Task: estimate the r2SCAN+rVV10 result for a single In atom on unsupported pristine trigonal-prismatic (1H) monolayer WSe₂ at 4% equibiaxial tensile strain (at the transition state for passing through).
Answer: atom–sheet distance, measured from the sheet's mid-plane 1.73 Å, Bader charge of In 0.86 e, Hirshfeld spin moment of In 0.07 μ_B, net spin moment 1 μ_B, minimum In–Se distance 2.43 Å and minimum In–W distance 2.66 Å

Q: What does r2SCAN+rVV10 give for one Pb adatom on freestanding monolayer h-BN with a ring vacancy of six atoms (at the transition state for passing through)?
A: The atom–sheet distance, measured from the sheet's mid-plane is 0.00 Å, the Bader charge of Pb is 0.85 e, the Hirshfeld spin moment of Pb is 0.00 μ_B, the net spin moment is 0.0 μ_B, the minimum Pb–N distance is 2.18 Å and the distortion energy of the sheet is 1.10 eV.

Task: estimate the r2SCAN+rVV10 result for lone vanadium atom on a free-standing one-layer 1T-ZrS₂ membrane with two S vacancies, one in each face and as near each other as possible (at the transition state for passing through).
Answer: atom–sheet distance, measured from the sheet's mid-plane 0.26 Å, Bader charge of V 0.80 e, minimum V–S distance 2.40 Å, minimum V–Zr distance 2.88 Å and distortion energy of the sheet 1.65 eV

Task: estimate the r2SCAN+rVV10 result for lone cesium atom on a free-standing one-layer 1T-TiS₂ membrane with two S vacancies, one in each face and as near each other as possible (at the transition state for passing through).
Answer: atom–sheet distance, measured from the sheet's mid-plane 0.12 Å, Bader charge of Cs 0.79 e, Hirshfeld spin moment of Cs 0.01 μ_B, net spin moment 3 μ_B, minimum Cs–S distance 3.32 Å and minimum Cs–Ti distance 3.49 Å